According to PBEsol on HSE06 geometries, a pair made of interstitial O and interstitial O (O_i–O_i) in cubic Y2O3 (space group Ia-3) (charge -1, spin 1/2, about C1 symmetry, nucleus: O with 1 O at 1.46 Å and 3 Y at 2.21 to 2.39 Å, part of the defect, 5.63 Å from the atom with the most spin) (remark: this charge is never the stable one) has an a_iso(¹⁷O) of -0.08 MHz, an anisotropic ¹⁷O hyperfine coupling constant b (A∥ = a + 2b) of -0.58 MHz, a ¹⁷O quadrupole coupling constant of -17.3 MHz and a Voronoi spin population of the atom of 0.003 electrons.

According to PBEsol on HSE06 geometries, an interstitial Au atom (Au_i) in corundum (Al2O3) (charge 0, spin 1/2, about C1 symmetry, nucleus: O with 3 Al at 1.80 to 1.90 Å and 1 Au at 2.19 Å, 2.19 Å from the atom with the most spin) (remark: this charge is never the stable one) has an a_iso(¹⁷O) of -120 MHz, an anisotropic ¹⁷O hyperfine coupling constant b (A∥ = a + 2b) of -20.3 MHz, a ¹⁷O quadrupole coupling constant of -1.60 MHz and a Voronoi spin population of the atom of 0.126 electrons.

According to r2SCAN on HSE06 geometries, a pair made of an interstitial H atom and Ta incorporated on the Hf sublattice (H_i–Ta_Hf) in ordered Hf0.5Zr0.5O2 (space group Pc) (polar orthorhombic phase, Hf and Zr in alternate (001) planes, charge +1, spin 1/2, about C1 symmetry, nucleus: O with 1 Ta at 2.13 Å, 2 Zr at 2.16 to 2.26 Å, 1 Hf at 2.26 Å and 1 H at 2.43 Å, 2.13 Å from the atom with the most spin) (remark: this charge is never the stable one; in a test radical the isotropic part was over 25% off the all-electron value) has an a_iso(¹⁷O) of -2.58 MHz and an anisotropic ¹⁷O hyperfine coupling constant b (A∥ = a + 2b) of -3.75 MHz.

According to DD-PBE0 on HSE06 geometries, a pair made of the O vacancy and Mg incorporated on the Zr sublattice (VO–MgZr) in monoclinic ZrO2 (space group P2_1/c) (charge -1, spin 1/2, on the O site with 3 Zr at a mean 2.09 Å, about C1 symmetry, nucleus: O with 3 Zr at 2.09 to 2.24 Å and 1 Mg at 2.36 Å, 4.46 Å from the atom with the most spin) has an a_iso(¹⁷O) of -8.79 MHz, an anisotropic ¹⁷O hyperfine coupling constant b (A∥ = a + 2b) of -3.90 MHz, a ¹⁷O quadrupole coupling constant of 1.32 MHz and a Voronoi spin population of the atom of 0.047 electrons.

According to PBEsol on HSE06 geometries, Ir on Zn's site in wurtzite ZnO (space group P63mc) (charge 0, spin 3/2, about C3v symmetry, nucleus: O with 3 Zn at 1.96 to 1.97 Å and 1 Ir at 2.15 Å, 2.15 Å from the atom with the most spin, mean of 3 alike) has an a_iso(¹⁷O) of -21.3 MHz, an anisotropic ¹⁷O hyperfine coupling constant b (A∥ = a + 2b) of -4.02 MHz, a ¹⁷O quadrupole coupling constant of -1.64 MHz and a Voronoi spin population of the atom of 0.168 electrons.

According to HSE06, a pair made of Ta incorporated on the Hf sublattice and Ca incorporated on the Hf sublattice (TaHf–CaHf) in monoclinic HfO2 (space group P2_1/c) (charge 0, spin 1/2, about C1 symmetry, nucleus: O with 2 Hf at 2.04 to 2.11 Å, 1 O at 2.12 Å and 1 Ca at 2.35 Å, with the most spin) (remark: this charge is never the stable one) has an a_iso(¹⁷O) of -46.9 MHz, an anisotropic ¹⁷O hyperfine coupling constant b (A∥ = a + 2b) of -96.1 MHz, a ¹⁷O quadrupole coupling constant of -10.4 MHz, a ηQ of 0.27, a Voronoi spin population of the atom of 0.603 electrons and a site-projected net spin of s character (PAW sphere) of 0.010 electrons.

At the PBEsol on HSE06 geometries level, a pair made of a Si antisite on the Hf site and F incorporated on the O sublattice (SiHf–FO) in zircon-type HfSiO4 (charge +2, spin 1/2, about C1 symmetry, nucleus: O with 1 Si at 1.67 Å and 1 Hf at 2.15 Å, with the most spin) shows an a_iso(¹⁷O) of -21.1 MHz, an anisotropic ¹⁷O hyperfine coupling constant b (A∥ = a + 2b) of -76.8 MHz, a ¹⁷O quadrupole coupling constant of -7.33 MHz and a Voronoi spin population of the atom of 0.502 electrons.

According to HSE06, Al on Mg's site next to B on Mg's site in MgO (space group Fm-3m) (charge +1, spin 1/2, about Cs symmetry, nucleus: O with 1 B at 1.53 Å and 5 Mg at 2.09 to 2.39 Å, 1.53 Å from the atom with the most spin, mean of 2 alike) has an a_iso(¹⁷O) of -64.5 MHz, an anisotropic ¹⁷O hyperfine coupling constant b (A∥ = a + 2b) of -6.22 MHz, a ¹⁷O quadrupole coupling constant of -4.25 MHz, a ηQ of 0.08, a Voronoi spin population of the atom of 0.045 electrons and a site-projected net spin of s character (PAW sphere) of 0.007 electrons.

At the HSE06 level, Al on Si's site next to interstitial K in α-quartz SiO2 (space group P3221) (charge +1, spin 1/2, about C1 symmetry, nucleus: O with 1 Si at 1.67 Å and 1 Al at 1.79 Å, with the most spin) (remark: HSE06, which gave the structure, may spread the hole too far) shows an a_iso(¹⁷O) of -46.3 MHz, an anisotropic ¹⁷O hyperfine coupling constant b (A∥ = a + 2b) of -92.1 MHz, a ¹⁷O quadrupole coupling constant of -8.60 MHz, a ηQ of 0.74, a Voronoi spin population of the atom of 0.574 electrons and a site-projected net spin of s character (PAW sphere) of 0.010 electrons.

According to PBEsol on HSE06 geometries, Cl on O's site next to Mg on Ga's site in beta-Ga2O3 (space group C2/m) (charge +1, spin 1/2, on the O site with 3 Ga at a mean 1.91 Å and the Ga site with 6 O at a mean 2.00 Å, about C1 symmetry, nucleus: O with 2 Ga at 1.82 Å and 1 Mg at 1.95 Å, 2.82 Å from the atom with the most spin) has an a_iso(¹⁷O) of -6.37 MHz, an anisotropic ¹⁷O hyperfine coupling constant b (A∥ = a + 2b) of -13.8 MHz, a ¹⁷O quadrupole coupling constant of 4.25 MHz and a Voronoi spin population of the atom of 0.089 electrons.

At the PBEsol on HSE06 geometries level, W incorporated on the Ge sublattice (WGe) in argutite (GeO2) (charge +1, spin 1/2, about D2h symmetry, nucleus: O with 1 W at 1.92 Å and 2 Ge at 1.92 Å, 1.92 Å from the atom with the most spin, mean of 2 alike) shows an a_iso(¹⁷O) of 1.53 MHz, an anisotropic ¹⁷O hyperfine coupling constant b (A∥ = a + 2b) of 1.14 MHz, a ¹⁷O quadrupole coupling constant of 4.52 MHz and a Voronoi spin population of the atom of 0.000 electrons.